Computed values

* InGaZnO$_{4}$ in the amorphous phase, O atom (bonded to 3 In and 1 Ga at 1.90 to 2.56 Å), quenched, defect-free, sample ID 5: LAK on r2SCAN geometries (remark: such values missed their lab check; a learned potential made the glass) quadrupole coupling C_Q of ¹⁷O -2.04 MHz